Calculated properties

diamond cubic Si in Fd-3m, interstitial Sc, charge 0, spin 3/2, about Td symmetry, nucleus: Sc with 10 Si at 2.50 to 2.79 Å, part of the defect and with the most spin by PBEsol on HSE06 geometries (remark: the ground state is unsure; sensitive to the k-mesh) => spin-up minus spin-down electron count in the atom's Voronoi cell 0.469 electrons